Simulation summary

sodium nitrite (C2) | PBEsol | mean distance from the Na site to its 8 nearest neighbours: 2.553 Å